Simulation summary

Formula & System & Theory & Remark & Activation barrier (from the adsorbed state) [eV] & Transition-state energy (relative to the separated reactants) [eV] & Reverse barrier (from an intermediate) [eV] \\
\hline
α-cristobalite SiO2(101) with 4.9 single silanols per nm² & reaction O-H* + Cu(hfac)2 → O-Cu(hfac)* + Hhfac (first ligand exchange), 1.63 nm² cell & HSE06-D3(BJ)//r2SCAN+rVV10 & r2SCAN+rVV10 missed its lab check on barriers; crowded by its periodic images; the saddle may be that of another motion & 0.88 & -0.31 & 0.14 \\